Computed values

When a t-ZrO2 (100) slab in vacuum (P42/nmc, 8 cation layers) (indexing cell: 3.6 × 3.6 × 5.2 Å, surface substitution: O → 2 F, count on each face: 3 per 37 Å² cell) is calculated with one-shot HSE06 on r2SCAN+rVV10 orbitals and geometries (remark: this method missed its lab check; it may have no barrier to the lower form; only metastable; the k-mesh can miss a band edge), the ionisation energy I from bulk E_v at the face with higher E_vac is 10.68 eV and the bulk-referenced ionization potential on the side with the lower vacuum level is 10.56 eV. We ran r2SCAN+rVV10 on a substrate-free HfO2 film 5 cation layers thick, cut parallel to the (011) plane of the non-polar Pbcn crystal (pristine surface, indexed using lattice parameters 4.9, 5.7 and 5.2 Å) (remark: not checked against measurements; it may have no barrier to the lower form; only metastable; the k-mesh can miss a band edge) and found that its IP (average of both sides) is 6.65 eV, its electron affinity referenced to the mean vacuum level of the two surfaces is 1.96 eV and its theoretical energy band gap (counting any surface states) is 4.69 eV. When a vacuum-separated Hf0.5Zr0.5O2 (111) slab containing 5 cation layers and constructed from the monoclinic structure (space group P21/c) (alternating Hf and Zr planes, 1 HF adsorbed per 49 Å² cell on each surface) is calculated with r2SCAN+rVV10 (remark: the same calculation in HSE06 missed its lab check; sensitive to the arrangement of H; the k-mesh can miss a band edge), the bulk-referenced ionization potential (average of the two surfaces) is 7.69 eV.